DFT results

| Crystal | System | Method | Remark | ΔE<sub>rem</sub> (minimum over sites found, any ligands supplied by the surface) [eV] |
|---|---|---|---|---|
| bare Cu(110) following oxygen adsorption, 5.6 × 10¹⁴ cm⁻² O added | removal of one surface atom as CuO(g), 0.72 nm² cell | rev-vdW-DF2//r²SCAN+rVV10 | not checked against measurements; a rebuilt layer, which a real surface needn't reach; an upper bound | 5.67 |